Computed values

Formula, Case, Functional, Remark, Bond length Cl-Mo [Å], Bond length Cl-Cu (to the surface) [Å], Height above the adsorbate-free surface's top heavy atom [Å]
bare Cu(111), "Cl atom (in Cl3Mo; bonded to Mo, and to Cu of the surface; one of 2 alike) of the adsorbed product of the step MoCl4* → MoCl3* + Cl* (earlier: MoCl5 dissociates at its bond to Cl), coverage 1.14 per nm²", r2SCAN+rVV10, the product may have lower forms, 2.36, 2.41, 2.5